crystal, symmetry, case, theory, remark, substitutional energy [eV]
Zn2IrSr, "R3m, #160", "substitutional La impurity at the Sr site, site fraction 1/8", r2SCAN+SOC, doubtful: it includes the strain energy of another functional's geometry, -0.64
wurtzite-derived ZnSiN2, -, "substitutional Sb impurity at the Si site, site fraction 1/8", DFT-HSE06, -, 6.70
Fe4NbTi, "F-43m, #216", "substitutional Os impurity at the Fe site, site fraction 1/16", DFT-r2SCAN, doubtful, -0.37
Zn4PdBa2Ge3, "C222, #21", "substitutional Cu impurity at the Zn site (site 3 of 3), site fraction 1/12", DFT-HSE06, doubtful: it includes the strain energy of another functional's geometry, 0.34
Ga8TeSe3S4, "Pm, #6", "substitutional Br impurity at the S site (site 1 of 4), site fraction 1/8", N12, doubtful: it includes the strain energy of another functional's geometry, 1.18
Ga6IrRuBa2, "Fm-3m, #225", "substitutional Au impurity at the Ru site, site fraction 1/4", DFT-r2SCAN, doubtful, 0.47
B1 CaO, -, "substitutional Sc impurity at the Ca site, site fraction 1/16", DFT (LDA), doubtful: it includes the strain energy of another functional's geometry, 0.37
SnSi6C4Ge3, "P1, #1", "substitutional In impurity at the Si site (site 1 of 6), site fraction 1/18", r2SCAN+SOC, doubtful: it includes the strain energy of another functional's geometry, -1.27
HfWRuC, P-6m2, "Mo substituting for W, 1 in 8", WC, -, 0.00
B2 AlPd, "Pm-3m, #221", "substitutional Nb impurity at the Al site, site fraction 1/16", r2SCAN+D3(BJ)-ATM, doubtful, 2.40
MnK4Cl6, "Im-3m, #229", "substitutional I impurity at the Cl site, site fraction 1/18", DFT-PBEsol, -, 0.83
fergusonite NbLaO4, -, "substitutional Ir impurity at the Nb site, site fraction 1/4", DFT (LDA), doubtful: it includes the strain energy of another functional's geometry, 8.22
Zn3HgCd2S6, "P3m1, #156", "substitutional Sb impurity at the S site (next to 1 Hg and 3 Zn), site fraction 1/18", DFT-r2SCAN, -, 2.58
FeLa2BaS5, "I4/mcm, #140", "substitutional Cr impurity at the Fe site, site fraction 1/4", DFT-HSE06, -, 0.07
Ni2Co3CuS8, "R3m, #160", "substitutional Cd impurity at the Ni site (4-fold site), site fraction 1/4", DFT-r2SCAN, -, 0.22
1T-PtSe2, "P-3m1, #164", "substitutional Cd impurity at the Pt site, site fraction 1/9", SCAN+rVV10, -, 1.19